r2SCAN meta-GGA run on Ta₄N₅ (space group I4/m), migration of the carbon interstitial, on the way C takes a site of N and pushes that atom out, at the highest saddle for diffusion in three dimensions, C next to 2 N finished: shortest C-N interatomic distance = 1.40 Å, shortest distance from C to any N site of the undistorted host lattice = 1.30 Å, C jump distance = 1.38 Å